DFT results

Task: estimate the r²SCAN result for V₅P₃N (space group P6₃/mcm).
Answer: main component V_zz of the EFG tensor at P 5.78 ×10²¹ V/m², η_Q(P) 0.48, main component V_zz of the EFG tensor at N -0.49 ×10²¹ V/m², η_Q(N) 0.00, size of the N NMR quadrupolar coupling C_Q 0.242 MHz and highest pure quadrupole resonance frequency of nitrogen 0.181 MHz

Task: estimate the r²SCAN result for ordered CuGe₀.₅Si₀.₅As₂ (space group I4̄).
Answer: main component V_zz of the EFG tensor at Ge 0.09 ×10²¹ V/m², η_Q(Ge) 0.00, size of the Ge NMR quadrupolar coupling C_Q 0.411 MHz, highest pure quadrupole resonance frequency of germanium 0.068 MHz, main component V_zz of the EFG tensor at Si 0.21 ×10²¹ V/m² and η_Q(Si) 0.00